Calculated properties

Formula  Case  Theory  Remark  Bonded S–H distance [Å]  Sulfur–hafnium bond distance to the surface [Å]  Shortest H-bond length H···A (accepted from O) [Å]  Perpendicular height above the outermost heavy atom of the adsorbate-free substrate [Å]
(1̄11) face of monoclinic-phase HfO₂ hydroxylated to 2.3 terminal and 2.3 bridging OH nm⁻² with 2.3 coadsorbed H₂O nm⁻²  S atom (in SH; bonded to H, and to Hf of the surface; accepting 2 H bonds from O) of reacted H2S (split into SH (on Hf) and H (on O)), coverage 0.76 per nm²  r²SCAN+rVV10  other products may be lower  1.34  2.67  2.07  0.6